Simulation summary

| crystal | system | theory | remark | result |
|---|---|---|---|---|
| amorphous In-Ga-Zn oxide (In:Ga:Zn = 5:1:3) | O atom (bonded to 2 In and 1 Zn; 3.76 Å from the defect) at interstitial H (charge -1; as a hydroxyl; nearest metals In at 2.3 Å, Zn at 2.5 Å, In at 2.5 Å, In at 2.7 Å and Zn at 3.0 Å) | r²SCAN | such values missed their lab check; a learned potential made the glass; metals trap two of the electrons, and in HSE06 such forms are almost never as stable as charge +1; includes a lasting rearrangement of the glass | oxygen-17 quadrupolar coupling C_Q 4.10 MHz; EFG asymmetry parameter η 0.60 |
| bare In$_{0.5}$Ga$_{0.5}$As (110) substrate | C atom (bonded to 3 H and N; one of 4 alike) of intact adsorbed SiMe2(NMe2)2, coverage 0.69 × 10¹⁴ cm⁻² | PBEsol ΔSCF on r²SCAN+rVV10 geometries | its lab check passed, but had no case like this; the alloy is an ordered stand-in | C 1s BE (vs. E$_{vac}$ of the adsorbate-free surface, one-point calibration to experiment) 290.76 eV |
| SiO$_{2}$(101) surface (α-cristobalite) bearing 4.9 OH/nm² as single silanols | reaction O-SiH2Me* + O3 → O-SiHMe(OOOH)* (oxidant's insertion; following O-H* + SiH3Me → O-SiH2Me* + H2; the grafted Si is bonded to one O of the surface), periodic surface cell, 1.63 nm² | rev-vdW-DF2//r²SCAN+rVV10 | not checked against measurements; its electronic state is in doubt; one determinant describes ozone poorly | activation barrier from the adsorbed state 0.17 eV; E$_{TS}$ − E(separated reactants) -0.13 eV; reverse activation energy 3.16 eV; overall reaction barrier, maximum energy rise from any state to a subsequent state 0.17 eV |
| amorphous multicomponent oxide with In, Ga and Zn cations in a mole ratio of 1:4:1 | H atom (of a hydroxyl; nearest O at 0.989 and 1.92 Å; its O has Ga at 2.08 Å (which has 5 O), In at 2.18 Å (5 O), In at 2.38 Å (6 O)) at interstitial H (charge +1; as a hydroxyl; nearest metals Ga at 2.4 Å, Zn at 2.5 Å, In at 2.6 Å, In at 2.8 Å and Zn at 3.4 Å) | HSE06 on r²SCAN geometries | such values missed their lab check, which had only other elements; a learned potential made the glass | ²H NMR quadrupolar coupling parameter C_Q 0.227 MHz; EFG asymmetry parameter η 0.04 |